Calculated properties

r²SCAN+rVV10 on r²SCAN geometries gives cleavage fracture on (10-11) planes in LiTaO3 (lithium metatantalate) (R3c, No. 161) (LiNbO3-type, corrugated cut, interdigitation depth 0.60 Å, O outermost on each side) (remark: not checked against measurements; this cut was chosen for its relaxed work, and a flat one may break fewer bonds) a peak cohesive stress in unrelaxed cleavage, approximated by the stress at r2SCAN's peak-stress opening of 36.6 GPa.